adsorbed Sc(CH3CH(CH2)CH3)Cl2 on the aluminum/scandium-terminated (111) surface of Al3Sc | RPBE//rev-vdW-DF2 (remark: the same calculation in rev-vdW-DF2 missed its lab check) | formation energy (against Sc(s), CH4(g), HCl(g) and H2(g)): -1.00 eV
cyclic C(CHCH)CHCHCHCH adsorbed on the Rh(111) surface | r²SCAN+rVV10//rev-vdW-DF2 (remark: the same calculation in rev-vdW-DF2 missed its lab check; the slab's lower magnetic state isn't used) | formation energy (against CH4(g) and H2(g)): 6.14 eV
F on O's site in amorphous In-Ga-Zn oxide (In:Ga:Zn = 5:1:3), at an O site originally bonded to Zn at 1.99 Å, In at 2.08 Å, Zn at 2.12 Å, In at 2.19 Å, Fermi level at the conduction band minimum, against ½F2 and ½O2 | r2SCAN (remark: a learned potential made the glass; not checked against measurements; one site in one model; may include the glass's own relaxation; in a larger cell the conduction band may take its electrons) | formation energy (charge -1): 0.52 eV
interstitial oxygen in amorphous InGaZnO4 quenched at 270 K/ps, peroxo site (q = 0 geometry), O(1)–Zn 1.91/1.98 Å, O(2)–Ga 1.91 Å, O(2)–Zn 2.16 Å, EF = E_CBM, vs. ½O2 | HISS (remark: a learned potential made the glass; not checked against measurements, and a related check on crystals missed; one site in one model) | formation energy (charge 0): 0.49 eV | formation energy (charge -2): -2.52 eV
SiH2Cl on Cl-covered, Si-terminated TiSi2(111) (C54 phase, Cl coverage 10.3 nm⁻²), simulation cell of 1.36 nm² in the surface plane | r²SCAN+rVV10//rev-vdW-DF2 (remark: the same calculation in rev-vdW-DF2 missed its lab check on clean surfaces; the surface itself rearranges; an adsorbed state may be short-lived; the layer has a lower arrangement that the search missed; may include a further rebuilding of the surface) | formation energy (against SiH4(g), HCl(g) and H2(g)): -1.11 eV | change in adsorption energy from the clean surface (positive if weaker): 0.23 eV
MoH adsorbed on Mo(111) | rev-vdW-DF2 (remark: this method missed its lab check) | formation energy (against Mo(s) and H2(g)): -0.42 eV
CH on Si-terminated tetragonal MoSi2(112) at an initial Si adatom coverage of 16.9 × 10¹⁴ cm⁻², simulation cell of 1.24 nm² in the surface plane | RPBE//rev-vdW-DF2 (remark: the same calculation in rev-vdW-DF2 missed its lab check on clean surfaces; the surface itself rearranges; the layer rearranges into a lower form than its reference; the layer has a lower arrangement that the search missed) | formation energy (against CH4(g) and H2(g)): 1.29 eV | change in adsorption energy from the clean surface (positive if weaker): 0.12 eV
CHC on the (0001) surface of ruthenium precovered with 3.9 CN species per nm², simulation cell of 1.02 nm² in the surface plane | optB88-vdW//rev-vdW-DF2 (remark: the same calculation in rev-vdW-DF2 missed its lab check on clean surfaces) | formation energy (against CH4(g) and H2(g)): 2.49 eV | change in adsorption energy from the clean surface (positive if weaker): 0.52 eV
CH3CH2C adsorbed on Pt(111) | optB88-vdW//rev-vdW-DF2 (remark: the same calculation in rev-vdW-DF2 missed its lab check) | formation energy (against CH4(g) and H2(g)): 1.33 eV
interstitial F in amorphous In-Ga-Zn oxide (In:Ga:Zn = 1:1:2), at a site where it rests at charge -1 as a fluoride ion, with F bonded to Zn at 2.05 Å, In at 2.12 Å, Fermi level at the conduction band minimum, against ½F2 | HSE06 (relaxed in HSE06) (remark: a learned potential made the glass; not checked against measurements; one site in one model) | formation energy (charge -1): -3.17 eV
interstitial H near the interface of amorphous Al2O3 on amorphous InGaZn4O7, 1.1 Å into the amorphous Al2O3 from interface 1, bonded to 1 O at charge +1, bonded to 1 Ga + 1 Zn at charge -1, Fermi level at the VBM of amorphous InGaZn4O7, against H2 molecules | HSE06 (remark: one site in one model; its depth differs with its charge; not checked against measurements) | formation energy (charge -1): 4.12 eV
adsorbed SiHF on Si-terminated tetragonal WSi2(112) | r²SCAN+rVV10//rev-vdW-DF2 (remark: the same calculation in rev-vdW-DF2 missed its lab check; the surface itself rearranges) | formation energy (against HF(g), SiH4(g) and H2(g)): -1.88 eV